Calculated properties

## TiNb2Te2Se4 [Cm, monoclinic]
r2SCAN+rVV10 results
V_zz at the Ti nucleus: -4.69 ×10²¹ V/m²
asymmetry parameter of the electric field gradient at Ti: 0.28
size of the Ti NMR quadrupolar coupling C_Q: 28.0 MHz
max. NQR freq. (Ti): 5.96 MHz

## SrTi(PO4)2 [C2/c]
r²SCAN results
avg. Bader charge (Sr): 1.72 e
avg. Bader charge (Ti): 2.45 e
avg. Bader charge (P): 3.89 e
avg. Bader charge (O): -1.49 e

## La2RuZn [Amm2, orthorhombic]
r²SCAN results
plasma frequency: 3.23 eV
square root of the mean-square Fermi velocity: 3.67 ×10⁵ m/s
ρλ: 18.0 ×10⁻¹⁶ Ω m²
smallest intraband plasma frequency: 2.47 eV
Drude plasma energy (maximum over directions): 3.76 eV
ρ_0λ along the best axis: 14.1 ×10⁻¹⁶ Ω m²

## Hf2MoRu5B2 [P4/mbm, tetragonal]
r²SCAN results
CIE L*: 81
CIE a*: 0.00
CIE 1976 b* coordinate: 1
chroma (C*_ab): 1

## LaRuRh2Ga4 [R-3m, rhombohedral]
r²SCAN results
theoretical band-gap energy: 0.00 eV

## Zr5In2Si2 [Cmce, orthorhombic]
r²SCAN results
imaginary part of the interband dielectric function at 3 eV: 15
imaginary part of the interband dielectric function at 5 eV: 9.7

## PbHgS2 [R-3m]
r2SCAN+rVV10 results
energy separation between the two highest valence bands: 0.99 eV

## ZrRhIrAl [F-43m]
r²SCAN results
real part of the dielectric constant at a wavelength of 633 nm: 3.7
imaginary part of the dielectric constant at a wavelength of 633 nm: 20